Simulation summary

compound	space group	system	method	remark	result
clean rutile SnO2 (110) surface	-	ordered monolayer of the phosphonic acid C11H25O3P (R-PO(OH)2 → RPO3H* + H*, R = undecyl, H* on a surface anion), 4.66 molecules per nm², 2 per cell	r2SCAN+rVV10 on rev-vdW-DF2 geometries	not checked against measurements; sensitive to the slab's thickness; not every molecule is bonded to the surface; a proton has passed between the heads, so the equation gives their average form	reaction energy per molecule (from the uncoated surface and the gas, negative if favourable) -3.71 eV
gas-phase dissociation TaEtCl4 → TaEtCl3 + Cl	-	-	CCSD(T)//ωB97X-D3(BJ)	not checked against measurements	bond dissociation energy at 0 K 3.86 eV
ferroelectric orthorhombic HfO2	-	N atom occupying an O lattice site complexed with a N atom occupying an O lattice site, charge +1, spin 1/2, on the O site with 3 Hf at a mean 2.10 Å and the O site with 3 Hf at a mean 2.10 Å, about C1 symmetry, nucleus: Hf with 6 O at 2.10 to 2.31 Å and 1 N at 2.17 Å, 3.04 Å from the atom with the most spin	r2SCAN on HSE06 geometries	the electron may be partly the host's own	net spin on the atom (in its Voronoi cell) 0.034 electrons
gaseous In2(mmp)2(Me)4 in the saturated vapor over solid In2(mmp)2(Me)4	-	molecular crystal, space group P21/c, 2 formula units per primitive cell	PBE0-D4//rev-vdW-DF2	the same calculation in rev-vdW-DF2 missed its lab check on differences between like compounds; melting and decomposition are ignored; this method overstates metal-organics' vapor pressures, on average over tenfold	mole fraction (at the temperature where the vapor pressure is 1 Torr) 1
AlN(10-10), with one NH2 on each top Al and one H on each top N	-	band of the rock of NH2 bonded to Hf (the lower in wavenumber of 2 such; 2 modes per cell) at the reacting site before the step N-H* + N-Hf(NH2)3* → (N)2Hf(NH2)2* + NH3 (earlier: HfCl4 binds at N-H and loses Cl as HCl, then NH3 replaces the grafted group's Cl with NH2, releasing HCl (three times)), 0.9 nm² cell	PBEsol	another conformer than in r2SCAN+rVV10; less sure, as it couples to atoms that were held	harmonic wavenumber (intensity-weighted mean) 463 cm-1
gaseous Zn(NHMe)	-	name: (methylamido)zinc	ωB97M-V//ωB97X-D3(BJ)	spin-contaminated	Zn 4s share of the orbital emptied by vertical ionization 41 %; N 2p share of the orbital emptied by vertical ionization 40 %; H 1s share of the orbital emptied by vertical ionization 4 %; share of the orbital emptied by vertical ionization that lies outside the free atoms' occupied shells 10 %; root-mean-square radius of the orbital emptied by vertical ionization 2.0 Å
aqueous cleavage of the Si-Sb bond of SiH2(OH)-SbH2 (a cluster model of antimony-doped silicon) by OH⁻ with N(CH3)4⁺	-	3 further explicit waters, etchant at 1 mol/L, its parts already together, direct path with no adduct	LC-ωPBE-D3(BJ)/SMD//B3LYP-D4	this method missed its lab check; the change with temperature is unreliable	log10 of the Eyring rate per bond in s⁻¹ (80 °C, 1 mol/L of preassociated etchant) 4.3
Si0.5Ge0.5(100)-p(2×2) (clean, asymmetric-dimer model)	-	C atom (bonded to 3 H and N; one of 2 alike) of intact adsorbed SiMe3(NMe2), coverage 0.82 per nm²	HSE06 ΔSCF on r2SCAN+rVV10 geometries	not checked against measurements; one random arrangement of the alloy	core-level C 1s binding-energy shift (relative to C bonded to 3 H and N in gaseous SiMe3(NMe2)) -0.14 eV
reaction Si2Cl6* → 2 SiCl3* on Si-terminated PtSi(011) (axes b < a < c) precovered with 15.8 Si per nm²	-	1.58 nm² cell	harmonic transition-state theory on RPBE//rev-vdW-DF2	the search may have missed a lower arrangement of the layer; DFT didn't follow the whole path; may be too fast, as any rise to the separated fragments isn't counted	log10 of the reaction probability per collision from the gas (300 °C) -20.8
beta-Ga2O3	C2/m	C on O's site next to Li on Ga's site, charge +2, at a 6-fold site of Ga, 3-fold site of O and a 4-fold site of O, C1 symmetry	HSE06 at r2SCAN's lattice	the structure may be metastable in r2SCAN	mean distance from C to 2 O neighbours (for the defect's C) 1.282 Å; mean distance from Li to 2 O neighbours (for the defect's Li) 1.844 Å
(0001)-oriented wurtzite Al0.67Sc0.33N between short-circuited titanium-terminated TiN(111) electrodes	-	8 cation planes thick, ordered alloy with zigzag chains of the rarer cation, rock-salt TiN strained to fit the film, abrupt single-domain model, with Hf in place of all the outermost cations at its top interface, polarized away from the top interface	r2SCAN+rVV10	not checked against measurements; the electrode is strained by up to 5.6%	out-of-plane zero-field polarization of the structure in the film's middle (counted from the layered hexagonal structure) 112.1 μC/cm²; electric displacement field in the film's middle 115.1 μC/cm²; out-of-plane strain in the film's middle (relative to the bulk at the same in-plane lattice) 0.6 %
ordered Hf0.5Zr0.5O2	Pc	W atom occupying a Hf lattice site complexed with a N atom occupying an O lattice site, polar orthorhombic phase, Hf and Zr in alternate (001) planes, charge -1, spin 1, on the O site with 2 Hf and 2 Zr at a mean 2.19 Å, about C1 symmetry, nucleus: W with 1 N at 2.05 Å and 6 O at 2.06 to 2.30 Å, part of the defect and with the most spin	PBEsol on HSE06 geometries	-	net spin on the atom (in its Voronoi cell) 1.326 electrons
the aqueous equilibrium [Ce(C3H3O4)(OH)(H2O)6]²⁺ + C3H2O4²⁻ ⇌ [Ce(C3H2O4)2(H2O)4] + 3 H2O	-	ligand, in any protonation state: malonate	LC-ωPBE-D3(BJ)/SMD//B3LYP-D4 with no outer waters	the same calculation in ωB97M-V/SMD missed its lab check; the method's mean absolute error on like measurements is 10.4 log units	log10 of the binding constant at 25 °C 20.8
missing C atom near the Al2O3/4H-SiC(0001) interface	-	5.9 Å into the 4H-SiC from interface 2, the C face, (000-1), of 4H-SiC against Al2O3, at a site bonded to 4 Si	r²SCAN	one site in one model; shallow levels aren't counted	stable charge with the Fermi level at the VBM of 4H-SiC 2 e; stable charge with the Fermi level at the CBM of 4H-SiC -2 e
clean InAs (110) facet	-	reaction H2S(g) → SH* + H* (dissociative adsorption; SH goes to the In atom and H to the As atom) at two bonded surface atoms (bare In and bare As), 1.57 nm² cell	r2SCAN+rVV10	-	zero-point correction to the activation barrier (from the adsorbed state) -0.09 eV; zero-point correction to the transition-state energy (relative to the separated reactants) -0.03 eV; zero-point correction to the adsorption energy before reaction 0.06 eV; zero-point correction to the reaction energy (from the separated reactants to the product) 0.03 eV
cubic WN	Pm-3m	Sc solute, rich limits set by the pure elements or spontaneous vacancies, ignoring other compounds	PBEsol on r2SCAN geometries	not checked against measurements; this route is in doubt	equilibrium activation energy of diffusion as an interstitial, from its most stable site (W-rich) 7.37 eV; equilibrium activation energy of diffusion as an interstitial, from its most stable site (N-rich) 7.37 eV